crystal, symmetry, case, functional, remark, surface formation energy [J m-2], expt.
orthorhombic Rb3VSe4 (230), Pnma, -, r²SCAN+rVV10, perhaps lowered by a distortion, 0.33, -
MgZnAl2As2Te2, P-421m, (001) surface, r2SCAN meta-GGA, may be polar, 1.01, -
Al2CS, C222, (101) surface, r2SCAN meta-GGA, -, 1.57, -
tetragonal BeCdSn2As4 (103), I-42m, -, r²SCAN+rVV10, -, 0.90, -
K6Bi2O, C2/m, (100) surface, r²SCAN+rVV10, -, 0.25, -
Pd3Se8, R-3, (3-1-21) surface, r2SCAN meta-GGA, -, 0.38, -
Zr2NbSi2, P4/mbm, (211) surface, r2SCAN meta-GGA, -, 2.17, -
pure-silica chabazite (SiO2), R-3m, (10-11) face, r2SCAN meta-GGA, -, 1.02, "SiO2 (quartz, P3121): surface energy 0.41 J/m² ((10-11) face)"
Ag5Cu2I8, P-42m, (100) surface, r2SCAN meta-GGA, -, 0.13, -
tetragonal Sr4Ga2HfWO12 (120), P4/m, -, r2SCAN meta-GGA, -, 1.37, -
RbInO2, Pna21, (100) surface, r2SCAN meta-GGA, -, 0.71, -
Mg3CdSe4, P-43m, (210) surface, r²SCAN+rVV10, -, 0.83, -
tetragonal Be(NO3)2 (101), I-42d, -, r²SCAN+rVV10, may be polar, 0.35, -
orthorhombic Ba3NTe (100), Cmcm, -, DFT (PBEsol), -, 0.30, -
tetragonal BaLa2CdSe5 (001), I4/mcm, -, r²SCAN+rVV10, -, 0.67, -
rhombohedral Sc2Hf8Sn2N9 (0001), R-3m, -, r2SCAN meta-GGA, -, 0.34, -